DFT results

Calculations on interstitial H in a stack of amorphous Al2O3 between TiN(001) electrodes (1.1 Å from the electrode's outer plane at interface 1, 8.6×10¹³ per cm²) with DFT-r2SCAN (remark: one site in one model) yield a number of Bader electrons that the electrode gains from the defect of 0.33, a length of the H atom's shortest bond, to N of 1.02 Å and a Bader charge of the H atom of 0.36 e.
Calculations on single Ni atom on freestanding pristine monolayer SnS2 in the 1T phase with r2SCAN+rVV10 (remark: not checked against measurements) yield a barrier to pass through the sheet from where it lands of 2.20 eV.
With harmonic transition-state theory on r2SCAN+rVV10//rev-vdW-DF2, we obtain for the elementary step SiCl<sub>2</sub>SiCl<sub>3</sub>* + * → SiCl<sub>3</sub>* + SiCl<sub>2</sub>* on tetragonal MoSi<sub>2</sub>(112) with Si termination (remark: the same calculation in rev-vdW-DF2 missed its lab check on barriers; only an estimate, as no saddle converged) a log10 of the forward rate constant in s⁻¹ (200 °C) of 5.2, a log10 of the forward rate constant in s⁻¹ (300 °C) of 6.4, a log10 of the forward rate constant in s⁻¹ (400 °C) of 7.3 and a log10 of the backward rate constant in s⁻¹ (300 °C, per site at unit coverages) of 1.5.
With DFT-r2SCAN, we obtain for a Ga atom (bonded to 4 O at 1.82 to 1.88 Å) in low-density amorphous InGaZnO4 (5.24 g/cm³) (pristine structure from quench run 4) (remark: such values missed their lab check; a learned potential made the glass) a quadrupole coupling C_Q of ⁷¹Ga of 14.6 MHz and a field-gradient asymmetry η of 0.68.